Computed values

| Compound | System | Functional | Remark | Result |
|---|---|---|---|---|
| the second transition state in the aqueous cleavage of the Ge-Ge bond of Ge(GeH3)(OH)2-GeH3 (a cluster model of germanium) by HF2⁻ | 6 further explicit waters, etchant at 1 mol/L, associative path; at this point: Ge-Ge breaks | ωB97M-V/SMD//B3LYP-D4 | - | Ge-Ge Wiberg bond order (bond to the leaving group) 0.10; intrinsic atomic orbital charge on the central Ge 1.36 e; intrinsic atomic orbital charge on the leaving Ge -0.34 e |
| reaction MoCp2Cl2* → MoCpCl2* + (Cp)* on Mo(110) precovered with 3.4 C2H5 per nm² | 1.75 nm² cell | r²SCAN+rVV10//rev-vdW-DF2 | the same calculation in rev-vdW-DF2 missed its lab check on clean surfaces' barriers; an adsorbed state may be short-lived; it may split as it lands; only an estimate, as no saddle converged | activation barrier from the adsorbed reactant 0.69 eV |
| amorphous phase of In-Ga-Zn-O with 3:2:1 cation stoichiometry | O atom (neighbours Ga at 1.79 Å (which has 4 O), Zn at 1.99 Å (5 O), In at 2.17 Å (6 O); 3.92 Å from the defect) at an O vacancy (charge 0; the missing O was bonded to 2 In, 1 Ga and 1 Zn; nearest metals In at 1.7 Å, Ga at 1.8 Å, Zn at 2.2 Å, In at 2.4 Å and In at 3.4 Å) | r²SCAN | such values missed their lab check; a learned potential made the glass; the sign means little, as η is near 1 | quadrupole coupling C_Q of ¹⁷O 4.17 MHz; field-gradient asymmetry η 0.93 |
| monoclinic gallium oxide | Sn_{Ga}–Li_{Ga} complex, charge 0, spin 1/2, on the Ga site with 6 O at a mean 2.00 Å and the Ga site with 6 O at a mean 2.00 Å, about C1 symmetry, nucleus: Li with 6 O at 1.97 to 2.16 Å, part of the defect, 2.15 Å from the atom with the most spin | DD-PBE0 on HSE06 geometries | - | isotropic ⁷Li hyperfine coupling a -1.47 MHz; axial ⁷Li hyperfine coupling b (A∥ = a + 2b) 2.56 MHz; quadrupole coupling eQVzz/h of ⁷Li -0.14 MHz; net spin on the atom (in its Voronoi cell) 0.000 electrons |